According to r2SCAN+rVV10, C17H12ClNO5 (P-1) has a distance to the next valence band of 0.21 eV.

At the r2SCAN+rVV10 level, Th(NO₃)₂(OH)₂·2H₂O (C2/c) shows a quadrupole coupling size (N) of 0.267 MHz and a highest NQR line (N) of 0.263 MHz.

At the r²SCAN level, Ba₃RhAg₂ (Pnma) shows a mean Bader basin volume (Ba) of 32.7 Å³, a mean Bader basin volume (Rh) of 29.6 Å³ and a mean Bader basin volume (Ag) of 38.5 Å³.

According to r²SCAN, Ac₆OsO₁₂ (R3̄) has a sizes of spin moments (with spin-orbit coupling, Os) of 0.86 μB and a net spin moment (with spin-orbit coupling) of 1.90 μB per formula unit.

At the r²SCAN level, Ba₂LaRh₄Sb₃ (P4̄m2) shows an electrons per atom (filled shells, Ba 5p) of 5.9, a band centre from the Fermi level (filled shells, Ba 5p) of -13.57 eV, an electrons per atom (filled shells, La 5d) of 2.4, a band centre from the Fermi level (filled shells, La 5d) of -2.72 eV, an electrons per atom (filled shells, La 4f) of 0.3 and a band centre from the Fermi level (filled shells, La 4f) of -1.93 eV.

At the r²SCAN level, NaBa3NbO6 (R-3c) shows an elastic constant (C11) of 160 GPa, an elastic constant (C12) of 78.0 GPa, an elastic constant (C13) of 50.5 GPa, an elastic constant (C33) of 156 GPa, an elastic constant (C44) of 39.3 GPa and an elastic constant (C14) of -3.6 GPa.

At the r2SCAN shifted to the HSE06 gap level, Sr₂SnIrO₆ (P2₁/c) shows a refractive index at long wavelengths of 2.54, an electronic permittivity of 6.47, a refractive index at 589 nm of 1.87, a birefringence at long wavelengths of 0.262, a birefringence at 589 nm of 2.324 and an onset of direct absorption at 1 per μm of 1.66 eV.

At the r2SCAN+U level, Co₂Ge₃O₈ (C2/m) shows a net magnetic moment of 0.00 μB/atom.

At the r²SCAN level, Ca₃Ag₈ (Im3̄m) shows a mean Bader charge (Ca) of 1.33 e and a mean Bader charge (Ag) of -0.46 e.

At the r²SCAN level, MgCrPt₆ (P4/mmm) shows a computed band gap with spin-orbit coupling of 0.00 eV.

At the r²SCAN level, SrMg₄AgZn₂ (R3̄m) shows an electrons per atom (filled shells, Ag 4d) of 9.9, a band centre from the Fermi level (filled shells, Ag 4d) of -5.57 eV, an electrons per atom (filled shells, Zn 3d) of 10 and a band centre from the Fermi level (filled shells, Zn 3d) of -7.36 eV.

At the r²SCAN level, YPd₃As₂ (P3̄m1) shows an electrons per atom (filled shells, As 4p) of 3.7 and a band centre from the Fermi level (filled shells, As 4p) of -4.07 eV.